We ran SCAN on BeSnSb2 [I-42d] and found that its formation energy is 0.0 eV per atom. When 2H-CrS$_2$ (+1.8% [11$\bar{2}$0]/[0001] shear strain) is calculated with PET-MAD-S 1.6+D3(BJ) (machine-learned potential) (remark: without LO-TO splitting), the highest zone-center phonon frequency is 507 cm⁻¹. We ran HSE06 on stannite Ag$_2$CoSnS$_4$ ((100) biaxial strain, ε = +1.6%) and found that its highest zone-centre vibration of the computed cell is 358.0 cm⁻¹, its largest spin moment on one atom is 2.596 μB, its energy relative to the unstrained cell is 1.835 meV/atom and its mean in-plane stress, positive in tension is 0.793 GPa. We ran PET-OMAD-S (machine-learned potential) on Pb$_5$CdS$_6$ [C2/m] (remark: without LO-TO splitting) and found that its highest zone-center phonon frequency is 237 cm⁻¹. When Fr2Au2SeS [Amm2] is calculated with HISS, the calculated band gap is 2.8 eV. When MgZnTe2 [P-4m2] is calculated with r2SCAN, the lowest optical phonon at the zone centre (negative if imaginary) is 44.90 cm⁻¹. When Cs$_2$AuI [R3m] is calculated with RS-DDH, the calculated band gap is 4.5 eV. We ran PBEsol on Au$_2$CdPbS$_2$Se$_2$ [Fmm2] and found that its volume is 26 Å³ per atom. We ran r2SCAN+D4 on CdS [P4$_2$/mnm] ([110] axis strained by -3.6%, remaining dimensions unchanged) and found that its static dielectric constant is 8. When unstrained CdS (P63mc) is measured, the static permittivity is 9.53 (300 K, for longitudinal acoustic mode). When TaRe [Pm$\bar{3}$m] is calculated with PBEsol, the longitudinal speed of sound in a polycrystal is 5.167 km/s, the transverse speed of sound in a polycrystal is 2.829 km/s and the elastic Debye temperature is 373.0 K. When NbO [Pm$\bar{3}$m] (uniaxially strained by +0.5% along [111]) is calculated with HSE06 (remark: without LO-TO splitting), the highest zone-center phonon frequency is 509 cm⁻¹. When HfSnPtSe6 [P312] is calculated with BEEF-vdW, the mean electron effective mass is 0.81 electron masses. We ran rVV10 on Ir$_4$Se$_3$SF$_4$ [R3m] and found that its mean electron effective mass is 1.09 electron masses. When rhombohedral AuCa₂N [R-3m] is calculated with HSE06, the calculated band gap is 1.3 eV. When WRu$_2$Cu [Pmmm] is calculated with r2SCAN, the volume is 14 Å³ per atom. When LiCuGa$_2$Se$_4$ [I$\bar{4}$] is calculated with r2SCAN, the volume is 22 Å³ per atom. We ran PET-OMat-S (machine-learned potential) on MgZn$_2$Ge$_3$ [Cmmm] (remark: doubtful: it relaxed to a cell whose proportions differ from the given one's by over 8%) and found that its formation energy is 0.1 eV per atom. We ran LC-ωPBE on Li2CdI4 [C2/m] and found that its bulk modulus is 16 GPa. When YPt$_2$Zn [P4/mmm] is calculated with N12, the lowest optical phonon at the zone centre (negative if imaginary) is 54.59 cm⁻¹. When NaAuBaTeSe [P2] is calculated with LDA, the calculated band gap is 1.8 eV. When RbKPtH$_2$ [R3m] is calculated with LDA, the bulk modulus is 19 GPa. When W$_2$Ru$_2$GeSi$_7$ [P4mm] is calculated with PBEsol, the formation energy is -0.3 eV per atom. We ran r2SCAN on Cr$_8$N [Fm$\bar{3}$m] and found that its density of states within about 0.2 eV of the Fermi level is 1.354 states/eV per atom. We ran HSE06 on Ba$_3$GeSn$_2$O$_9$ [P$\bar{3}$m1] (at the lattice parameters of Ba$_3$PbSn$_2$O$_9$) (remark: without LO-TO splitting) and found that its highest zone-center phonon frequency is 661 cm⁻¹.